a-Si:H with 10 at.% H (H12Si108 model), reaction Si-H + CH3OH → Si-OCH3 + H2 of one molecule with one Si-H bond, for a typical Si–H bond of 1.5 Å, d(Si–H) = 1.50 Å and d(Si–Si) = 2.33, 2.35, 2.48 Å at the attacked Si, departing H coordinated to 1 Si by transition-state theory on r2SCAN+rVV10 (remark: not checked against measurements; a learned potential made the glass; other bonds change too; some cells of the glass have a lower form; the highest of 2 saddles; no tunnelling or back reaction) -> reaction rate per bond at 400 °C in equilibrium with a gas reservoir at 1 bar (log10 of the value in s⁻¹) -12.8, reaction rate per bond at 900 °C in equilibrium with a gas reservoir at 1 bar (log10 of the value in s⁻¹) -5.6
amorphous-phase ZrSiO4, reaction Si-O + NH3 → Si-NH2 + H-O of one molecule with one Si-O bond, attack on Si bonded to 4 O, cleaving one typical 1.64 Å bond to O that bridges 2 Si at 120° by transition-state theory on r2SCAN+rVV10 (remark: not checked against measurements; a learned potential made the glass; other bonds change too; may be several orders of magnitude too high; the search is unsure in glasses with a metal; the highest of 2 saddles; no tunnelling or back reaction) -> reaction rate per bond at 25 °C in equilibrium with a gas reservoir at 1 bar (log10 of the value in s⁻¹) -29.6
amorphous-phase TiO2, reaction Ti-O + CH3OH → Ti-OCH3 + H-O of one molecule with one Ti-O bond, for one 1.84 Å Ti–O bond chosen for its low-energy transition state, attacked Ti coordinated by 6 O, leaving O by 2 Ti, Ti–O–Ti angle 101° by transition-state theory on r2SCAN+rVV10 (remark: not checked against measurements; a learned potential made the glass; other bonds change too; the search is unsure in glasses with a metal; includes a lasting rearrangement of the glass; no tunnelling or back reaction) -> reaction rate per bond at 400 °C in equilibrium with a gas reservoir at 1 bar (log10 of the value in s⁻¹) 1.0, reaction rate per bond at 900 °C in equilibrium with a gas reservoir at 1 bar (log10 of the value in s⁻¹) 2.1
amorphous-phase La2O3, reaction La-O + NH3 → La-NH2 + H-O of one molecule with one La-O bond, one typical site: 2.34 Å bond, attacked La with 7 O neighbors, leaving O with 4 La neighbors, angles to the bond 96°, 102° and 102° by transition-state theory on r2SCAN+rVV10 (remark: not checked against measurements; a learned potential made the glass; other bonds change too; may be several orders of magnitude too high; the search is unsure in glasses with a metal; the attacked bond doesn't fully break; a higher saddle may lie on the way; no tunnelling or back reaction) -> reaction rate per bond at 25 °C in equilibrium with a gas reservoir at 1 bar (log10 of the value in s⁻¹) -15.6
amorphous-phase CaMgSi2O6, reaction Si-O + HF → Si-F + H-O of one molecule with one Si-O bond, one scissile bond (1.6 Å, chosen for a low TS), attacked Si center bound to 4 O, leaving-group O to 1 Si and 2 Ca at 94° and 134° to the scissile bond by transition-state theory on r2SCAN+rVV10 (remark: not checked against measurements; a learned potential made the glass; other bonds change too; the search is unsure in glasses with a metal; rough, as the saddle's unstable mode wasn't resolved; the attacked bond doesn't fully break; no tunnelling or back reaction) -> reaction rate per bond at 400 °C in equilibrium with a gas reservoir at 1 bar (log10 of the value in s⁻¹) 7.5, reaction rate per bond at 900 °C in equilibrium with a gas reservoir at 1 bar (log10 of the value in s⁻¹) 6.6
amorphous-phase Nb2O5, reaction Nb-O + H2S → Nb-SH + H-O of one molecule with one Nb-O bond, attack on Nb bonded to 5 O, cleaving one typical 2.01 Å bond to O that bridges 2 Nb at 141° by transition-state theory on r2SCAN+rVV10 (remark: not checked against measurements; a learned potential made the glass; other bonds change too; may be several orders of magnitude too high; the search is unsure in glasses with a metal; the attacked bond doesn't fully break; no tunnelling or back reaction) -> reaction rate per bond at 25 °C in equilibrium with a gas reservoir at 1 bar (log10 of the value in s⁻¹) -12.2
amorphous-phase Al2SiO5, reaction Al-O + NH3 → Al-NH2 + H-O of one molecule with one Al-O bond, for one 1.7 Å Al–O bond chosen for its low-energy transition state, attacked Al coordinated by 4 O, leaving O by 2 Al, Al–O–Al angle 126° by transition-state theory on r2SCAN+rVV10 (remark: not checked against measurements; a learned potential made the glass; other bonds change too; the search is unsure in glasses with a metal; the attacked bond doesn't fully break; no tunnelling or back reaction) -> reaction rate per bond at 400 °C in equilibrium with a gas reservoir at 1 bar (log10 of the value in s⁻¹) 5.8, reaction rate per bond at 900 °C in equilibrium with a gas reservoir at 1 bar (log10 of the value in s⁻¹) 5.4
amorphous-phase La2Si2O7, reaction Si-O + H2 → Si-H + H-O of one molecule with one Si-O bond, reaction at Si in 4-fold O coordination, cleaving a representative 1.63 Å bond to O that is linked to 1 Si and 2 La at 103° and 134° to the cleaved bond by transition-state theory on r2SCAN+rVV10 (remark: not checked against measurements; a learned potential made the glass; other bonds change too; the search is unsure in glasses with a metal; the highest of 2 saddles; no tunnelling or back reaction) -> reaction rate per bond at 400 °C in equilibrium with a gas reservoir at 1 bar (log10 of the value in s⁻¹) -13.5, reaction rate per bond at 900 °C in equilibrium with a gas reservoir at 1 bar (log10 of the value in s⁻¹) -5.0